Computed values

* Br1 Mn1 N1 in P-6m2, hexagonal, at a pressure of 4 GPa: r2SCAN+rVV10 (remark: not the ground state) volume 17.0 Å³ per atom
* Cu1 Hf1 O4 Pb1 in I4mm, tetragonal: AM05 volume 13.0 Å³ per atom
* Y3CoO6 in Cmc21: PBE+U largest spin moment on one atom 2.980 μB
* Mg1 O4 Sc2 in R3m, rhombohedral, at a pressure of 5 GPa: GGA-PBEsol lowest optical phonon at the zone centre (negative if imaginary) 110.0 cm⁻¹, mean electronic relative permittivity 4.150, long-wavelength refractive index (mean over directions) 2.037, birefringence (extraordinary less ordinary index) -0.059
* Ir1 Ni1 Ru2 Si8 in R3m, rhombohedral, at a pressure of 5 GPa: GGA-PBE volume 14.4 Å³ per atom
* Hf1 O5 W1 in Pm, monoclinic: PET-OMat-S (machine-learned potential) (remark: without LO-TO splitting) top optical phonon 856 cm⁻¹
* Cu2AlGaO4 in Imm2, -0.5% biaxial strain in the (001) plane: r2SCAN meta-GGA longest distance from Cu to its first shell of neighbours 1.855 Å, strain normal to the (001) plane 0.325 %
* Mn3RhN in Pm-3m: DFT-LDA (remark: doubtful: a missing or small moment may come from starting with too little spin, or none) bulk modulus 341 GPa
* Cu1 Ge1 In2 O6 in P-6m2, hexagonal, at a pressure of 16 GPa: GGA-PBE density of states within about 0.2 eV of the Fermi level 0.112 states/eV per atom, spin polarisation near the Fermi level 21.73 %, largest spin moment on one atom 0.613 μB
* Hf1 O4 Sn1 in Cmmm, orthorhombic, uniaxial strain ε = -1% along [001]: GGA-PBEsol calculated band gap 2.13 eV
* Cd2HgS2Se in P3m1: GGA-PBEsol lowest optical phonon at the zone centre (negative if imaginary) 23.62 cm⁻¹
* B6 Y1 in Pm-3m, cubic: GGA-PBEsol volume 9.7 Å³ per atom